Simulation summary

rev-vdW-DF2 predicts that an ordered monolayer of the amine C6H7N (R-NH2 → RNH2*, R = phenyl) on clean (100) facet of MgO (coverage 4.55 molecules nm⁻², 2 per surface cell) (remark: this kind of calculation missed its lab check; such tilts were far too large; not every molecule is bonded to the surface) has a mean tilt of the tails from the surface normal of 43.5 degrees.
rev-vdW-DF2 predicts that an ordered monolayer of the thiol C11H25NS (R-SH → RS* + ½ H2, R = 11-aminoundecyl) on bare NiAl(110) (3.46 molecules per nm², 2 per cell) (remark: this kind of calculation missed its lab check; such tilts were far too large) has a mean tilt of the tails from the surface normal of 54.5 degrees.
rev-vdW-DF2 gives an ordered monolayer of the phosphonic acid C11H25O3P (R-PO(OH)2 → RPO3H* + ½ H2, R = undecyl) on Ta(110) (clean surface) (coverage 3.72 molecules nm⁻², 2 per surface cell) (remark: this kind of calculation missed its lab check; such tilts were far too large) a mean tilt of the tails from the surface normal of 49 degrees.
rev-vdW-DF2 gives an ordered monolayer of the phosphonic acid C8H19O3P (R-PO(OH)2 → RPO3H* + H*, R = octyl, H* on a surface anion) on bare GaN(10-10) (4.06 molecules per nm², 2 per cell) (remark: this kind of calculation missed its lab check; such tilts were far too large; protons moved, so the layer isn't quite the equation's product) a mean tilt of the tails from the surface normal of 43 degrees.
rev-vdW-DF2 predicts that an ordered monolayer of the alkene C14H25F3 (Ge-H* + R-CH=CH2 → Ge-CH2CH2R*, R = 12,12,12-trifluorododecyl) on (100)-oriented germanium (2x1 reconstruction, each dimer atom passivated by one hydrogen atom) (coverage 3.13 molecules nm⁻², 2 per surface cell) (remark: this kind of calculation missed its lab check; such tilts were far too large) has a mean tilt of the tails from the surface normal of 54.5 degrees.
rev-vdW-DF2 gives an ordered monolayer of the aminosilane C12H29NSi (O-H* + R-SiMe2(NMe2) → O-SiMe2R* + HNMe2, R = octyl) on α-quartz SiO2(10-10) with 7.6 vicinal silanols per nm² (coverage 2.55 molecules nm⁻², 2 per surface cell) (remark: this kind of calculation missed its lab check; such tilts were far too large) a mean tilt of the tails from the surface normal of 51 degrees.
rev-vdW-DF2 predicts that an ordered monolayer of the carboxylic acid C9H18O2 (R-COOH → RCOO* + H*, R = octyl, H* on a surface anion) on bare tetragonal SrTiO3(001), TiO2-ended (coverage 4.95 molecules nm⁻², 3 per surface cell) (remark: this kind of calculation missed its lab check; such tilts were far too large) has a mean tilt of the tails from the surface normal of 34 degrees.
rev-vdW-DF2 predicts that an ordered monolayer of the sulfonic acid C18H38O3S (R-SO3H → RSO3* + H*, R = octadecyl, H* on a surface anion) on uncovered (110) surface of SnO₂ with the rutile structure (coverage 3.11 molecules nm⁻², 2 per surface cell) (remark: this kind of calculation missed its lab check; sensitive to the slab's thickness; such tilts were far too large) has a mean tilt of the tails from the surface normal of 58.5 degrees.
rev-vdW-DF2 gives an ordered monolayer of the thiol C12H10S (R-SH → RS* + H*, R = biphenyl-4-yl, H* on a surface anion) on clean (10-10) facet of AlN (coverage 4.32 molecules nm⁻², 2 per surface cell) (remark: this kind of calculation missed its lab check; such tilts were far too large) a mean tilt of the tails from the surface normal of 30.5 degrees.
rev-vdW-DF2 gives an ordered monolayer of the carboxylic acid C13H26O2 (R-COOH → RCOO* + H*, R = dodecyl, H* on a surface anion) on uncoated hexagonal La₂O₃ (0001) (coverage 4.99 molecules nm⁻², 2 per surface cell) (remark: this kind of calculation missed its lab check; such tilts were far too large; includes a rearrangement of the surface) a mean tilt of the tails from the surface normal of 41 degrees.
rev-vdW-DF2 gives an ordered monolayer of the thiol C7H8S (R-SH → RS* + ½ H2, R = benzyl) on Ag(111) (clean surface) (coverage 3.97 molecules nm⁻², 2 per surface cell) (remark: this kind of calculation missed its lab check; without the metal adatoms that real thiolates bind; such tilts were far too large) a mean tilt of the tails from the surface normal of 24.5 degrees.
rev-vdW-DF2 predicts that an ordered monolayer of the phosphonic acid C6H7O3P (R-PO(OH)2 → RPO3H* + ½ H2, R = phenyl) on bare WC(0001), ending in W (3.9 molecules per nm², 2 per cell) (remark: this kind of calculation missed its lab check; such tilts were far too large) has a mean tilt of the tails from the surface normal of 4 degrees.